DFT results

Compound; Symmetry; System; Functional; Remark; Highest phonon wavenumber at q = 0 (without LO–TO splitting) [cm⁻¹]
Br2FLa; P6_3/mmc, #194; +0.75% uniaxial deformation along [11-20]; r²SCAN+D3(BJ); without LO-TO splitting; 308
W2CoPt; Pmm2; -; PBEsol; without LO-TO splitting; 222
Al3Ga3S3Se2Te; P31m, #157; biaxial ε∥ = -1%, (0001) plane; r²SCAN+D3(BJ); without LO-TO splitting; 435
Hf2PtZr; P4/mmm, #123; -; PBEsol; without LO-TO splitting; 196
Cd4LaY; F-43m; -; HSEsol; without LO-TO splitting; 179
tetragonal CHN; I4mm; at 6 GPa; LDA; without LO-TO splitting; 2795
SbTaTi2; P4/mmm, #123; -; optB88-vdW; without LO-TO splitting; 245
AlBiO6Sr2; I4/m, #87; -; PBEsol; without LO-TO splitting; 703
CHfNV; Pmn2_1, #31; -; PET-MAD-S 1.6 (machine-learned potential); without LO-TO splitting; 763
LaO4Sr; Cm, #8; -; MACE-MPA-0 (machine-learned potential); without LO-TO splitting; 958
S3Sb2; P2_1/c, #14; -; PET-OMat-S+D3(BJ) (machine-learned potential); "doubtful: it relaxed to a cell whose proportions differ from the given one's by over 8%; without LO-TO splitting"; 331
Ag2Br6Th; P-31m, #162; -; rVV10; without LO-TO splitting; 174
V2WSi6; C222; -; r2SCAN; without LO-TO splitting; 454
Cu3O8V2; P-1, #2; -; CHGNet 0.3.0 (machine-learned potential); without LO-TO splitting; 753
Pt8Ta; I4/mmm, #139; -; EAM (force field); without LO-TO splitting; 145
Si3Sn; P-4m2, #115; -; r2SCAN; without LO-TO splitting; 458